* EuCd2 (space group Imma, no. 74): r2SCAN+U θCW 78 K [observed: Curie-Weiss temperature = 50 K]
* Fe5Ir (space group Cmmm, no. 65), iridium-193 Mössbauer spectra: r2SCAN meta-GGA Mössbauer quadrupole splitting of iridium 0.54 mm/s, Vzz at the Ir nucleus 3.47 ×10²¹ V/m², asymmetry parameter η of the Ir EFG tensor 0.30
* Rb2CuV2O4(PO4)2 (space group P21/c, no. 14): r2SCAN meta-GGA root-mean-square displacement of vanadium atoms along a at 298 K 0.097 angstrom, square root of the b-axis mean-square displacement of V at 298 K 0.090 angstrom, root-mean-square displacement of vanadium along the c axis at 298 K 0.091 angstrom, root-mean-square displacement of phosphorus atoms along a at 298 K 0.088 angstrom, square root of the b-axis mean-square displacement of P at 298 K 0.079 angstrom, root-mean-square displacement of phosphorus along the c axis at 298 K 0.085 angstrom
* Pb (001) coating on YOF (0001): r2SCAN+rVV10 interface spacing 3.02 angstrom
* Cmcm InBr (110) with a P-43m Cu3TaSe4 (110) overlayer: r2SCAN+rVV10 with HSE06 band edges (remark: this method missed its lab check) conduction band discontinuity ΔEc (positive if higher in Cu3TaSe4) 0.26 eV
* C13H8Br2INO (space group P-1, no. 2): r2SCAN+rVV10 shifted to the HSE06 gap Abbe number Vd 4.6
* Al5Sb3Te3 (space group Pmm2, no. 25): r2SCAN+rVV10 Al RMS displacement per axis at 0 K 0.055 angstrom, Sb RMS displacement per axis at 0 K 0.040 angstrom, Te RMS displacement per axis at 0 K 0.043 angstrom
* 2D heterostructure BiTeCl/PtO2: HSE06 with a spin-orbit shift computed Eg(PtO2) 3.463 eV, computed Eg(BiTeCl) 1.337 eV
* antiperovskite Mn3ZnN, neutral V_Zn defect, Zn-rich: r2SCAN meta-GGA (remark: ends as Mn on Zn's site, 4.8 Å from a vacancy of Mn) change in net magnetisation 0.2 μB
* MgGaAlTe2Se2 (space group C2, no. 5): r2SCAN+rVV10 Mg RMS displacement per axis at 0 K 0.063 angstrom, Ga RMS displacement per axis at 0 K 0.045 angstrom, Al RMS displacement per axis at 0 K 0.054 angstrom, Te RMS displacement per axis at 0 K 0.041 angstrom, Se RMS displacement per axis at 0 K 0.046 angstrom
* Hg2Ge2AsP3 (space group C2): r2SCAN meta-GGA root-mean-square displacement of mercury atoms along a at 298 K 0.142 angstrom, square root of the b-axis mean-square displacement of Hg at 298 K 0.138 angstrom, root-mean-square displacement of mercury along the c axis at 298 K 0.133 angstrom, root-mean-square displacement of germanium atoms along a at 298 K 0.088 angstrom, square root of the b-axis mean-square displacement of Ge at 298 K 0.090 angstrom, root-mean-square displacement of germanium along the c axis at 298 K 0.089 angstrom
* Cu (111) coating on LaScO3 (010): r2SCAN+rVV10 (remark: this method failed a lab check: a work of adhesion's change between two substrates) W_sep 0.74 J/m^2, W_adh (upper limit 2 × metal surface energy) 0.74 J/m^2, contact angle θ 127 deg